Computed values

LDA run on Zn₃YMg₃(0001) (#176), 9.1 Å thick (remark: doubtful: it includes the strain energy of another functional's geometry) finished: surface energy = 1.00 J/m²
LDA run on Sc3Zn2In (P4/mmm), (110) surface, 11.7 Å film (remark: doubtful: it includes the strain energy of another functional's geometry) finished: surface energy = 1.51 J/m²
PBEsol run on Cu2SiSe3 (Cmc21), (100) surface, 5.7 Å film finished: surface energy = 0.26 J/m²
LDA run on SnCuAg₂Te₄(100) (#121), 12.2 Å thick (remark: doubtful: it includes the strain energy of another functional's geometry) finished: surface energy = 0.59 J/m²
SevenNet-l3i5 (machine-learned potential) run on Mo₂WNbC₂(001) (#4), 12.1 Å thick finished: surface energy = 3.01 J/m²
vdW-DF3-opt1 run on ZrPd2Cu (Pmmn), (100) surface, 9.1 Å film (remark: doubtful: it includes the strain energy of another functional's geometry) finished: surface energy = 1.85 J/m²
MS-PBEl run on GeSi6C (R3m), (11-20) surface, 9.2 Å film (remark: doubtful: it includes the strain energy of another functional's geometry) finished: surface energy = 1.30 J/m²
r2SCAN run on CoIr₃Si₂(110) (#26), 3.5 Å thick (remark: doubtful: it includes the strain energy of another functional's geometry) finished: surface energy = 2.31 J/m²
r2SCAN+D3(BJ) run on Ga₂PSb(110) (#122), 16.3 Å thick finished: surface energy = 0.86 J/m²
r2SCAN run on Al₃InAs₃Sb(11-20) (#160), 10.4 Å thick finished: surface energy = 0.64 J/m²
r2SCAN+rVV10 run on Al₅In(110) (#123), 4.2 Å thick finished: surface energy = 1.02 J/m²
HSEsol run on zirconium monogermanide(001) (#62), 10.7 Å thick (remark: doubtful: it includes the strain energy of another functional's geometry) finished: surface energy = 1.62 J/m²